First-principles data

the tetragonal polymorph of Hf0.5Zr0.5O2 (P42/nmc) with 3.12% of its cation sites taken by Si and 3.12% by Ce (stress-free, Hf15Zr15SiCeO64 SQS supercell, one configuration) was studied in DFT (LDA) (remark: the same calculation in r2SCAN+rVV10 missed its lab check; the tetragonal cell is distorted, and is tetragonal only on average), where its energy relative to the polar Pca21 phase equals -7.0 meV per formula unit.

An O atom (bonded to 1 Ga and 3 Zn; 3.19 Å from the defect) at interstitial H (charge -1; as H on metal; nearest metals In at 2.0 Å, In at 2.0 Å, Zn at 2.6 Å, Zn at 3.0 Å and Ga at 3.2 Å) in amorphous In-Ga-Zn oxide (In:Ga:Zn = 5:1:3) was studied in DFT (r2SCAN) (remark: such values missed their lab check; a learned potential made the glass; usually not the lowest form at this charge), where its quadrupole coupling C_Q of ¹⁷O equals 3.10 MHz and its field-gradient asymmetry η equals 0.57.

Within DFT (r2SCAN), an O atom (neighbours Ga at 1.83 Å (which has 3 O), Ga at 1.86 Å (5 O), Zn at 1.99 Å (5 O); 2.77 Å from the defect) at an O vacancy with one H 2.5 Å away (charge 0; as H on metal; the missing O was bonded to 1 Ga and 2 Zn; the metals nearest to the vacant site are Ga at 1.7 Å, Zn at 1.8 Å, Zn at 2.2 Å, Ga at 3.5 Å and Zn at 3.6 Å) in a-InGaZnO4 at a low density of 5.24 g/cm³ (remark: not checked against measurements; a learned potential made the glass; this form is never the stable one in HSE06) is found to have an isotropic ¹⁷O hyperfine coupling of -39.2 MHz, a principal ¹⁷O hyperfine value (smallest in size) of -26.9 MHz, a principal ¹⁷O hyperfine value (middle in size) of -27.2 MHz and a principal ¹⁷O hyperfine value (largest in size) of -63.7 MHz.

Within DFT (r2SCAN), As_i diffusion in sphalerite (zinc(II) sulfide) (path: the lowest for long-range travel, charge -1) (remark: not checked against measurements) is found to have a migration barrier of 0.58 eV.

Within DD-RSH-CAM, a Pb-on-Al substitution (Pb_Al) in cubic ordered In0.25Al0.75As (P-43m) (ordered phase of the alloy) (remark: spin-orbit coupling matters here, and is left out; this method missed its lab check) is found to have a transition level above valence band (+1/0) of 1.51 eV, a transition level below conduction band (+1/0) of 0.75 eV, a transition level above valence band (0/-1) of 1.87 eV and a transition level below conduction band (0/-1) of 0.38 eV.

Within HSE06 on r2SCAN+rVV10 geometries, AlN with dual cation substitution by Ca (16.7%) and Zr (16.7%) in the layered-hexagonal (h-BN-type) phase, layers held planar (on a wurtzite-phase (0001) template at -1% epitaxial strain, single quasirandom Al32Ca8Zr8N48 supercell) (remark: not checked against measurements) is found to have a highest filled level relative to the wurtzite film's (aligned at the anions) of 0.25 eV and a lowest empty level relative to the wurtzite film's (aligned at the anions) of -0.25 eV.

Within r2SCAN+rVV10, the etch step (*N)2(*NH)SiF + HF(g) + MeOH(g) → (*N)2SiF2···*NH2 + CH3OH(g) (HF adding across the Si-N back bond (to *NH), with MeOH as the proton's relay) on β-Si3N4(0001) with 6.0 × 10¹⁴ NH2/cm² and 6.0 × 10¹⁴ NH/cm² (1.50 nm² surface cell) (remark: this method missed its lab check on barriers; a higher saddle may lie on the way) is found to have an activation barrier (from the adsorbed state) of 1.35 eV, a transition-state energy (relative to the separated reactants) of -0.20 eV, a reverse barrier (from the adsorbed products) of 0.41 eV and an overall barrier (largest rise from any state to a later one, desorption included) of 1.63 eV.

As on B's site in cubic BAs (F-43m) (net spin 0 μB at charge +2 and 1 μB at charge +1) was studied in hybrid DFT (HSE06) (remark: such values missed their lab check), where its relaxation energy (charge +2, from the geometry of charge +1) equals 0.07 eV, its Huang Rhys factor (charge +2, from the geometry of charge +1) equals 2.3, its effective phonon energy (charge +2, along the +2/+1 configuration coordinate) equals 33 meV, its relaxation energy (charge +1, from the geometry of charge +2) equals 0.07 eV, its Huang Rhys factor (charge +1, from the geometry of charge +2) equals 2.3 and its effective phonon energy (charge +1, along the +2/+1 configuration coordinate) equals 32 meV.

Within HSE06//r2SCAN+rVV10, the reaction O(surface) + 2 HCl(g) → 2 Cl(surface) + H2O(g) on initially bare Cu2O(111), after replacing 2.4 O per nm² by 2 Cl each (1.24 nm² cell) (remark: not checked against measurements; a rebuilt layer, which a real surface needn't reach; its electronic state is in doubt) is found to have a mean reaction energy (from zero up to this coverage) of -2.30 eV and a mean reaction energy (from 0.8 per nm² up to this coverage) of -2.24 eV.

An O atom (neighbours Ga at 1.86 Å (which has 4 O), Ga at 1.98 Å (5 O), In at 2.18 Å (6 O), In at 2.26 Å (5 O); 3.97 Å from the defect) at an O vacancy (charge 0; the missing O was bonded to 2 In and 1 Ga; nearest metals In at 1.7 Å, In at 1.9 Å, Ga at 2.6 Å, Ga at 3.1 Å and Ga at 3.4 Å) in amorphous In-Ga-Zn-O (In:Ga:Zn = 3:2:1) was studied in DFT (r2SCAN) (remark: such values missed their lab check; a learned potential made the glass), where its quadrupole coupling C_Q of ¹⁷O equals -2.05 MHz and its field-gradient asymmetry η equals 0.58.

Within r2SCAN ΔSCF, the N-H pair (N_P–H_i) in zincblende indium(III) phosphide (charge +1, atom: P with 4 In at 2.49 to 2.60 Å, 3.8 Å from the defect) (remark: such values missed their lab check, which had only other elements; one k-point can split like atoms by about 0.3 eV) is found to have a core-level P 2p binding-energy shift (relative to the perfect crystal) of 0.42 eV, an initial-state part of the P 2p shift (relative to the perfect crystal) of 0.44 eV and a final-state (screening) part of the P 2p shift (relative to the perfect crystal) of -0.02 eV.

Within DFT (PBEsol), BaZrO3 perovskite with 2 Y on Zr sites and 1 oxygen vacancy per 8 f.u. (lowest-total-energy arrangement found, relaxed lattice and positions, Pmm2, c ≥ b ≥ a in pseudocubic axes) (remark: not checked against measurements; the cell is polar, so this may be a frozen ferroelectric's response; includes local shifts around the defects) is found to have an ionic polarization from formal charges of 2.5 μC/cm².